Calculated properties

[HSE06 on r2SCAN geometries] amorphous InGaZnO_x (In/Ga/Zn molar ratio 1/2/1), Ga atom (bonded to 4 O; 3.25 Å from the defect) at an O vacancy (charge 0; the missing O was bonded to 3 Ga; nearest metals Ga at 1.6 Å, Ga at 1.6 Å, Ga at 2.4 Å, Ga at 3.2 Å and Zn at 3.4 Å) (remark: such values missed their lab check; a learned potential made the glass): quadrupole coupling C_Q of ⁷¹Ga = -19.9 MHz
[LAK on r2SCAN geometries] amorphous oxide of In and Ga in the atomic ratio 1:5, Ga atom (bonded to 4 O at 1.83 to 1.86 Å) (the 2nd highest in coupling of 3 such), no defects, quench #2 (remark: such values missed their lab check; a learned potential made the glass): quadrupole coupling C_Q of ⁷¹Ga = 9.2 MHz